Computed values

Ru2Pt2NiAl5 in P4/mmm, (110) surface, 6.4 Å film; HSE06 hybrid DFT (remark: doubtful); density of states within about 0.2 eV of the Fermi level 0.248 states/eV per atom
Ga3RhSn2Y3(10-10) surface in P-62m, thickness t = 6.2 Å; DFT-LDA (remark: doubtful); density of states within about 0.2 eV of the Fermi level 0.663 states/eV per atom
GeIrMgRu(110) surface in F-43m, thickness t = 6.4 Å; MS1; density of states within about 0.2 eV of the Fermi level 0.691 states/eV per atom
Pt2Cu in P63/mmc, (0001) surface, 6.6 Å film; DFT (PBEsol) (remark: doubtful); density of states within about 0.2 eV of the Fermi level 1.432 states/eV per atom
CaZn2AlSi, (100) film, about 12 Å thick ({100} on the underlying tetragonal axes); HSEsol+SOC; density of states within about 0.2 eV of the Fermi level 0.296 states/eV per atom
TaNbCo in Fmmm; SOGGA; density of states within about 0.2 eV of the Fermi level 0.879 states/eV per atom
L12 InPt3(111) surface in Pm-3m, thickness t = 4.6 Å; r²SCAN+D3(BJ)+SOC (remark: doubtful); density of states within about 0.2 eV of the Fermi level 0.951 states/eV per atom
B2 RhZn(110) surface, thickness t = 10.5 Å; r2SCAN meta-GGA (remark: doubtful: the k-mesh, or the interpolation on it, may be too coarse); density of states within about 0.2 eV of the Fermi level 0.722 states/eV per atom
PdSbSr(100) surface in I41md, thickness t = 4.5 Å; r²SCAN+SOC (remark: doubtful); density of states within about 0.2 eV of the Fermi level 0.517 states/eV per atom
NiSb2Sn(11-20) surface in P3m1, thickness t = 4.1 Å; BLYP; density of states within about 0.2 eV of the Fermi level 0.805 states/eV per atom
Cu2Ga2YZr in P-6m2; r2SCAN meta-GGA; density of states within about 0.2 eV of the Fermi level 0.764 states/eV per atom
Au5La4Y(110) surface in P4/mmm, thickness t = 7.8 Å; r2SCAN meta-GGA; density of states within about 0.2 eV of the Fermi level 0.836 states/eV per atom
Zr4PdAu in P4/mmm, (110) surface, 7.0 Å film; r2SCAN meta-GGA; density of states within about 0.2 eV of the Fermi level 1.449 states/eV per atom
CaRuCoAs2 in I-4m2, (100) surface, 5.9 Å film; DFT (PBEsol); density of states within about 0.2 eV of the Fermi level 0.647 states/eV per atom
Au3Cu(11-20) surface in R-3m, thickness t = 8.5 Å; r2SCAN meta-GGA; density of states within about 0.2 eV of the Fermi level 0.305 states/eV per atom
Zr8NO2 in P-3m1, (10-10) surface, 5.8 Å film; DFT (PBEsol); density of states within about 0.2 eV of the Fermi level 1.106 states/eV per atom
Hf2NiSi2(010) surface in C2/m, thickness t = 7.7 Å; vdW-DF3-opt2; density of states within about 0.2 eV of the Fermi level 0.731 states/eV per atom
InPr2Pt2(100) surface in P4/mbm, thickness t = 3.9 Å; DFT (PBEsol); density of states within about 0.2 eV of the Fermi level 3.059 states/eV per atom; spin polarisation near the Fermi level 83.90 %; largest spin moment on one atom 2.215 μB
CaLaPd4Ga2 in P-6m2, (11-20) surface, 10.9 Å film; r²SCAN+SOC (remark: doubtful); density of states within about 0.2 eV of the Fermi level 0.534 states/eV per atom
Mo2O3, film, in (10-11) orientation,, approximately 10 Å thick; BEEF-vdW; density of states within about 0.2 eV of the Fermi level 0.356 states/eV per atom
Sc2Y3 in R-3m; HSEsol; density of states within about 0.2 eV of the Fermi level 1.275 states/eV per atom
Pd3RuSc4(110) surface in P4/mmm, thickness t = 4.5 Å; r2SCAN meta-GGA (remark: doubtful); density of states within about 0.2 eV of the Fermi level 0.701 states/eV per atom
Hf3O(11-20) surface in P6322, thickness t = 5.5 Å; HISS; density of states within about 0.2 eV of the Fermi level 0.614 states/eV per atom
Ga4PdRh2Y(11-20) surface in R-3m, thickness t = 8.4 Å; DFT (PBEsol); density of states within about 0.2 eV of the Fermi level 0.509 states/eV per atom
CaGe2NiRu(100) surface in I-4m2, thickness t = 4.0 Å; r2SCAN meta-GGA; density of states within about 0.2 eV of the Fermi level 0.571 states/eV per atom
Hf4SbAs2P in P-6m2, (11-20) surface, 7.5 Å film; r²SCAN+rVV10; density of states within about 0.2 eV of the Fermi level 0.529 states/eV per atom
AgPSe(100) surface in Pnma, thickness t = 12.3 Å; DFT-LDA; density of states within about 0.2 eV of the Fermi level 0.153 states/eV per atom
Co2La6Pd in P-31m; HSE06 hybrid DFT; density of states within about 0.2 eV of the Fermi level 0.756 states/eV per atom
Pd4Pt5Rh(101) surface in P4/mmm, thickness t = 10.9 Å; N12; density of states within about 0.2 eV of the Fermi level 1.973 states/eV per atom
NiSi, (001) film, about 11 Å thick, with Pt for the outermost Ni; r2SCAN meta-GGA; density of states within about 0.2 eV of the Fermi level 0.310 states/eV per atom
AgCo2Cu(100) surface in I4/mmm, thickness t = 5.3 Å; DFT (PBEsol) (remark: doubtful); density of states within about 0.2 eV of the Fermi level 1.368 states/eV per atom; spin polarisation near the Fermi level -76.56 %
NSc2Sn(11-20) surface in P63/mmc, thickness t = 4.9 Å; DFT-LDA; density of states within about 0.2 eV of the Fermi level 1.041 states/eV per atom